r2SCAN predicts that NaNdSe2 (R-3m) (remark: doubtful: the cell isn't fully relaxed) has an atomic volume of 27 Å^3/atom.
EAM (force field) gives Ti7Fe5Co (Cm) an atomic volume of 14 Å^3/atom.